According to GLLB-SC, ordered GeSe0.5Te0.5 [Pmn21, No. 31] (+1.2% biaxial strain in the (010) plane) has a hole mass (harmonic mean over directions) of 0.321 m_e.

According to DFT-LDA, AgVO3 [R-3, No. 148] has a hole mass (harmonic mean over directions) of 1.865 m_e.

At the r2SCAN meta-GGA level, Al5InN6 [P2/m, No. 10] shows a hole mass (harmonic mean over directions) of 0.889 m_e.

According to DFT-LDA, C32H22O2 [P21/c] has a hole mass (harmonic mean over directions) of 0.902 m_e.